{"compound": "VMoO5(OH)", "space_group": "P1", "method": "r2SCAN, static, by perturbation theory", "maximum static nonlinear optical coefficient d over all directions for parallel polarisations [pm/V]": 74.43, "static powder SHG coefficient [pm/V]": 35.68}
{"compound": "TaH2", "space_group": "P63mc", "method": "PBEsol, harmonic", "minimum PBEsol ω_opt at Γ (< 0 if imaginary) [1/cm]": 121, "PBEsol maximum zone-center phonon frequency without the nonanalytic term [1/cm]": 1532, "lowest cell-doubling zone-boundary phonon frequency from PBEsol (imaginary frequencies given as negative) [1/cm]": 81, "most negative phonon frequency (PBEsol, 0 if no imaginary modes) [1/cm]": 0, "PBEsol highest phonon frequency ω_max [1/cm]": 1560, "mean vibrational frequency calculated with the PBEsol functional [1/cm]": 871}